Simulation summary

We ran r2SCAN+rVV10 on zinc-blende AlN co-doped with 8.33% Zn on the cation sublattice and 8.33% O on the anion sublattice (zero stress, one Al44Zn4N44O4 special quasirandom structure (SQS)) and found that its effective coordination number of N is 4.0 and its mean bond length of N is 1.889 Å. When gaseous CF3COF⁺ (doublet, cation of: trifluoroacetyl fluoride) is calculated with ωB97X-D3(BJ), the shortest C-F bond length is 1.263 Å, the longest C-F bond length is 1.282 Å, the C-C distance is 1.976 Å and the C-O bond length is 1.155 Å. When tricarbonyl(cycloheptatriene)molybdenum adsorbed on a full inhibitor layer of acetylacetone (enol) (bound by Hacac → C5H7O2* + ½ H2; 3.3 per nm²) on bare Mo(110) surface (simulation cell cross-section 1.54 nm²) is calculated with rev-vdW-DF2//r2SCAN+rVV10 (remark: not checked against measurements), the molecular adsorption energy (negative if bound) is -0.58 eV. We ran r²SCAN on O on C's site next to a vacancy of C in 4H-SiC (space group P63mc) (4H polytype, charge +2, on the C site with 4 Si at 1.89 Å and the C site with 4 Si at 1.88 to 1.90 Å, atom: O with 3 Si at 1.83 to 1.86 Å, part of the defect) (remark: the vacancy's electrons may be shared out unevenly) and found that its Bader charge of O (ground state) is -1.67 e.